formula  symmetry  functional  result
Ca₅MgFe₄C₁₄O₄₀  P-1  r²SCAN  net spin moment 0.00 μB/atom
CrSiTeO₇  P2₁  r2SCAN+rVV10  formation enthalpy -1.90 eV/atom